Simulation summary

| formula | system | functional | remark | shortest Ti-Cl bond distance [Å] | longest Ti-Cl bond distance [Å] | smallest r(Ti–N) to a substrate atom [Å] | maximum bond length r_max(Ti–N_surf) [Å] | z coordinate relative to the highest non-hydrogen atom of the slab without adsorbate [Å] |
|---|---|---|---|---|---|---|---|---|
| AlN(10-10) (clean surface) | Ti atom (in Cl3Ti; bonded to 3 Cl, and to 2 N of the surface) of the adsorbed product of the step TiCl4 → TiCl3* + Cl*, 1.08 nm⁻² coverage | r2SCAN+rVV10 | the product may have lower forms | 2.24 | 2.55 | 1.78 | 2.13 | 1.6 |